DFT results

r²SCAN gives B1-phase AlN with Zn occupying 12.5% and Sn occupying 12.5% of cation sites (stress-free, one quasi-random Al36Zn6Sn6N48 cell) (remark: not checked against measurements) a lattice constant a of 4.161 Å.
r²SCAN gives layered hexagonal phase of GaN containing zinc at 16.7% and germanium at 16.7% of the cation sites, constrained to stay flat (stress-free, one quasi-random Ga32Zn8Ge8N48 cell) (remark: not checked against measurements) a lattice constant a of 3.307 Å and a unit-cell dimension along the c axis of 4.741 Å.
HSE predicts that wurtzite GaN with Be on 16.7% of the cation sites and Ge on 16.7% of the cation sites (stress-free, one quasi-random Ga32Be8Ge8N48 cell) (remark: not checked against measurements) has a lattice constant a of 3.119 Å and a unit-cell dimension along the c axis of 5.068 Å.
DFT-LDA predicts that zb-Zn0.67Mg0.33O with 8.33% Se on the anion sublattice (stress-free, one quasi-random Zn32Mg16O44Se4 cell) (remark: not checked against measurements) has a lattice constant a of 4.581 Å.
r²SCAN predicts that zinc blende AlN with P on 8.33% of the anion sites (stress-free, Al48P4N44 cell) (remark: not checked against measurements) has a lattice constant a of 4.456 Å.
r²SCAN gives layered hexagonal phase of Al0.67Sc0.33N containing calcium at 8.33% and silicon at 8.33% of the cation sites, constrained to stay flat (stress-free, one quasi-random Al24Sc16Si4Ca4N48 cell) (remark: not checked against measurements) a lattice constant a of 3.510 Å and a unit-cell dimension along the c axis of 4.301 Å.
DFT-LDA predicts that layered hexagonal phase of AlN containing calcium at 8.33% and titanium at 8.33% of the cation sites, constrained to stay flat (clamped to the wurtzite phase's (0001) plane at +1% biaxial strain, one quasi-random Al40Ca4Ti4N48 cell) (remark: not checked against measurements) has a lattice constant a of 3.194 Å and a unit-cell dimension along the c axis of 4.365 Å.
r²SCAN gives layered hexagonal phase of GaN containing beryllium at 4.17% and silicon at 4.17% of the cation sites, constrained to stay flat (stress-free, one quasi-random Ga44Be2Si2N48 cell) (remark: not checked against measurements) a lattice constant a of 3.268 Å and a unit-cell dimension along the c axis of 4.762 Å.